Calculated properties

Compound; System; Functional; Remark; Result
TaCl₅/Si(111):H, with each top-layer Si bonded to a single H; molecular adsorption, coverage 0.87 nm⁻²; RPBE-D3//r2SCAN+rVV10; not checked against measurements; adsorption energy (negative if bound) -0.42 eV
adsorbed MoO₂Cl₂ on Mo(110) with preadsorbed B at 23.2 atoms/nm²; slab area 1.12 × 10⁻¹⁴ cm² per cell; rev-vdW-DF2; this method missed its lab check on clean surfaces; adsorption energy (negative if bound) -1.83 eV
CH₃NCH₂(ads) on Ti₅Si₃(0001) with Si/Ti termination; -; rev-vdW-DF2; "this method missed its lab check; the program warned about an electronic state"; "adsorption energy (negative if bound) -2.88 eV; formation energy (against CH4(g), NH3(g) and H2(g)) 0.23 eV"
SiMeCl3 adsorbed on α-cristobalite SiO2(101) with 4.9 single silanols per nm²; molecular adsorption, coverage 0.61 nm⁻²; HSE06-D3//r2SCAN+rVV10; the same calculation in r2SCAN+rVV10 missed its lab check; adsorption energy (negative if bound) -0.57 eV
AlCl₂I(ads) on IrAl(110) with Al/Ir termination; -; RPBE//rev-vdW-DF2; the same calculation in rev-vdW-DF2 missed its lab check; "adsorption energy (negative if bound) -1.57 eV; formation energy (against Al(s), HCl(g), HI(g) and H2(g)) -4.38 eV"
TiBr₄ on the bare NiAl(110) surface; molecular adsorption, coverage 1.08 nm⁻²; vdW-DF2; the same calculation in r2SCAN+rVV10 missed its lab check; adsorption energy (negative if bound) -0.68 eV
H₂ on Pt(111); -; RPBE//rev-vdW-DF2; the same calculation in rev-vdW-DF2 missed its lab check; adsorption energy (negative if bound) 0.04 eV
H₂(ads) on C₂H₅-precovered Ru(0001) with a C₂H₅ areal density of 3.9 × 10^14 cm⁻²; slab area 1.02 × 10⁻¹⁴ cm² per cell; optB88-vdW//rev-vdW-DF2; "the same calculation in rev-vdW-DF2 missed its lab check on clean surfaces; an adsorbed state may be short-lived"; adsorption energy (negative if bound) -0.40 eV
SiH3(NMe2) adsorbed on bare anatase TiO2(101); coverage 0.86 per nm², intact; RPA+rSE@PBEsol//r2SCAN+rVV10; not checked against measurements; adsorption energy (negative if bound) -1.40 eV
Si(nPr)(OMe)3 adsorbed on hydroxylated monoclinic HfO2(-111), with 2.3 terminal OH and 2.3 bridging OH per nm²; molecular adsorption, coverage 0.76 nm⁻²; RPBE-D3//r2SCAN+rVV10; not checked against measurements; adsorption energy (negative if bound) -1.63 eV
SiH2I2 adsorbed on Si-terminated PtSi(011) (axes b < a < c) precovered with 6.3 Cl per nm²; slab area 1.58 × 10⁻¹⁴ cm² per cell; rev-vdW-DF2; "this method missed its lab check on clean surfaces; the surface itself rearranges"; adsorption energy (negative if bound) -0.32 eV
ZnEt2 adsorbed on amorphous Al2O3 with 7.2 F per nm²; molecular adsorption, coverage 0.45 nm⁻²; HSE06-D3//r2SCAN+rVV10; "not checked against measurements; one small patch, and a learned potential made the glass; the surface is metastable, as it has a lower form; at best metastable, as a reacted form is lower in r2SCAN+rVV10; a bond of the surface opens"; adsorption energy (negative if bound) -1.06 eV
atomic F adsorbed on GaN(10-10), with one NH2 on each top Ga and one H on each top N; coverage 1.01 per nm²; HSE06-D3//r2SCAN+rVV10; "not checked against measurements; at best metastable, as a reacted form is lower in r2SCAN+rVV10"; "adsorption energy (negative if bound) -2.13 eV; adsorption energy (against half a free F2 molecule) -1.35 eV"
NH adsorbed on the clean Co(0001) surface; molecular adsorption, coverage 1.19 nm⁻²; RPBE; the same calculation in r2SCAN+rVV10 missed its lab check; adsorption energy (negative if bound) -4.09 eV
WOI3 adsorbed on W(110); -; RPBE//rev-vdW-DF2; "the same calculation in rev-vdW-DF2 missed its lab check; some starts fell apart, so it may be short-lived"; "adsorption energy (negative if bound) -3.97 eV; formation energy (against W(s), HI(g), H2O(g) and H2(g)) -4.60 eV"
NH₂ on the bare surface of amorphous InGaZnO₄; molecular adsorption, coverage 0.86 nm⁻²; RPBE-D3//r2SCAN+rVV10; "not checked against measurements; the gap nearly closes, so it's sensitive to the cell and method; one small patch, and a learned potential made the glass"; adsorption energy (negative if bound) -1.50 eV